crystal  symmetry  method  result
triclinic C₃₀H₄₀N₂O₂S₄  P-1  r2SCAN+rVV10  N 2p PDOS per atom integrated over occupied states 3.1; mean energy of the filled nitrogen 2p states measured from the valence band edge -5.91 eV; S 3p PDOS per atom integrated over occupied states 3.8; mean energy of the filled sulfur 3p states measured from the valence band edge -4.30 eV
rhombohedral Ca₂Cl₆GaNa  R3  r2SCAN+rVV10  Ga 4s PDOS per atom integrated over occupied states 2.0; mean energy of the filled gallium 4s states measured from the valence band edge -2.40 eV; Ga 4p PDOS per atom integrated over occupied states 0.8; Cl 3p PDOS per atom integrated over occupied states 5.7; mean energy of the filled chlorine 3p states measured from the valence band edge -2.34 eV
monoclinic Al₂Au₄Sr₃  C2/m  r2SCAN  Au 5d PDOS per atom integrated over occupied states 9.8; band center ε_5d − EF of occupied Au states -4.87 eV; Al 3p PDOS per atom integrated over occupied states 2.7; band center ε_3p − EF of occupied Al states -2.66 eV
cubic AuCuInSc  F-43m  r2SCAN  Sc 3d PDOS per atom integrated over occupied states 2.0; band center ε_3d − EF of occupied Sc states -2.26 eV; Cu 3d PDOS per atom integrated over occupied states 9.8; band center ε_3d − EF of occupied Cu states -3.06 eV; Au 5d PDOS per atom integrated over occupied states 9.6; band center ε_5d − EF of occupied Au states -5.34 eV
tetragonal MgMnPd₂  P4/mmm  r2SCAN  Mn 3d PDOS per atom integrated over occupied states 5.4; band center ε_3d − EF of occupied Mn states -3.56 eV; Pd 4d PDOS per atom integrated over occupied states 9.5; band center ε_4d − EF of occupied Pd states -3.46 eV
orthorhombic BCoNb  Pnma  r2SCAN  Nb 4d PDOS per atom integrated over occupied states 4.1; band center ε_4d − EF of occupied Nb states -2.90 eV; Co 3d PDOS per atom integrated over occupied states 7.8; band center ε_3d − EF of occupied Co states -2.15 eV; B 2p PDOS per atom integrated over occupied states 2.7; band center ε_2p − EF of occupied B states -3.54 eV
cubic cesium hexabromotungstate(IV)  Fm-3m  r2SCAN+U+rVV10  Cs 5p PDOS per atom integrated over occupied states 6.0; mean energy of the filled cesium 5p states measured from the valence band edge -6.88 eV; W 5d PDOS per atom integrated over occupied states 4.3; Br 4p PDOS per atom integrated over occupied states 5.5; mean energy of the filled bromine 4p states measured from the valence band edge -1.87 eV
orthorhombic In₃Pt₃Sr  Pmmn  r2SCAN  Pt 5d PDOS per atom integrated over occupied states 9.1; band center ε_5d − EF of occupied Pt states -3.13 eV; In 5s PDOS per atom integrated over occupied states 1.2; band center ε_5s − EF of occupied In states -5.93 eV; In 5p PDOS per atom integrated over occupied states 2.1; band center ε_5p − EF of occupied In states -3.45 eV
orthorhombic CoSn₆Yb₃  Cmcm  r2SCAN  Sn 5s PDOS per atom integrated over occupied states 1.3; band center ε_5s − EF of occupied Sn states -7.33 eV; Sn 5p PDOS per atom integrated over occupied states 2.6; band center ε_5p − EF of occupied Sn states -2.75 eV
monoclinic Al₉Pt₃Sr₂  C2/c  r2SCAN  Pt 5d PDOS per atom integrated over occupied states 9.0; band center ε_5d − EF of occupied Pt states -4.38 eV; Al 3p PDOS per atom integrated over occupied states 2.3; band center ε_3p − EF of occupied Al states -3.51 eV
triclinic C₁₄H₈CuF₄O₅  P-1  r2SCAN+rVV10  Cu 3d PDOS per atom integrated over occupied states 9.2; mean energy of the filled copper 3d states measured from the valence band edge -2.06 eV; H 1s PDOS per atom integrated over occupied states 0.6; mean energy of the filled hydrogen 1s states measured from the valence band edge -6.05 eV; C 2p PDOS per atom integrated over occupied states 2.6; mean energy of the filled carbon 2p states measured from the valence band edge -5.16 eV
orthorhombic Mg₂PdSc₃  Cmmm  r2SCAN  Sc 3d PDOS per atom integrated over occupied states 2.0; band center ε_3d − EF of occupied Sc states -1.40 eV; Pd 4d PDOS per atom integrated over occupied states 9.3; band center ε_4d − EF of occupied Pd states -3.66 eV